DFT results

compound	symmetry	system	method	remark	ionization potential [eV]	measured
AgF₂	P2₁/c	2D sheet, 2-layer	PBE+D3(BJ)	-	7.07	-
ordered PbTe₀.₅S₀.₅	R3̄m	(112̄0) surface plane, d_slab = 8.7 Å	optB88-vdW	-	4.72	-
ordered In₀.₅Ga₀.₅Se	P3m1	2D sheet, 2-layer	r²SCAN	-	5.95	-
AlBAs₂	R3m	(112̄0) surface plane, d_slab = 3.7 Å	GGA-PBE	-	5.49	-
ordered Mg₀.₂₅Zn₀.₇₅O	Cm	(010) surface plane, d_slab = 8.1 Å	LDA	-	6.18	-
monoclinic HfO₂	P2₁/c	(001) surface plane, d_slab = 5.2 Å	LDA	doubtful: the cells may differ in a second way, such as a distortion that only some of them made, so their differences needn't come from the stated change	7.48	-
ordered Cd₀.₅Zn₀.₅S₀.₇₅Te₀.₂₅	P3m1	(112̄0) surface plane, d_slab = 10.1 Å	r²SCAN	-	5.35	-
CdCl₂	R3̄m	2D sheet, layer count 1	rSCAN	-	8.44	-
Sb₂SSeTe	R3m	2D sheet, 3-layer	LAK	doubtful	4.70	-
2H-SnS₂	-	2D sheet, layer count 1	rVV10	-	6.93	SnS2 (P-3m1): ionisation energy = 6.54 eV
Al₄P₃N	-	2D sheet	GGA-PBEsol	-	5.30	-
InAl2N3	P3m1	(11-20) surface, 6.5 Å film	HSE06@PBE	-	6.17	-
MoSSe	P3̄m1	2D sheet, layer count 1	MS2	doubtful	6.13	-
chalcopyrite CuGaSe₂	-	(110) surface plane, d_slab = 9.8 Å	r²SCAN	-	5.31	-
Si₃CGe₂	I4̄m2	(100) surface plane, d_slab = 3.6 Å	GGA-PBEsol	-	4.26	-
CdMnTe₂	R3m	(112̄0) surface plane, d_slab = 9.2 Å	GGA-PBE	not the ground state	4.73	-
BiSbTe3	R3m	sheet, 3 layers	PBEsol+D3	doubtful	4.85	-
ZrOSe	P4/nmm	(100) surface, 9.1 Å film	GGA-PBEsol	-	5.18	-
AlAs	-	(110) thin film, ca. 14 Å thick	r²SCAN	-	5.64	-
WSeS	C2/m	sheet, 1 layer	PBE+D3(BJ)	-	5.31	-
Ga₆PAs₅	Cm	(010) surface plane, d_slab = 18.2 Å	LDA	-	4.96	-
Zn₂AsI	P3m1	(112̄0) surface plane, d_slab = 6.2 Å	GGA-PBEsol	-	5.35	-
zircon-type LuVO₄	I4₁/amd	(110) surface plane, d_slab = 7.5 Å	GGA-PBE	-	7.53	-
MoSeTe	P-3m1	sheet, 4 layers	PBE+D2	-	4.13	-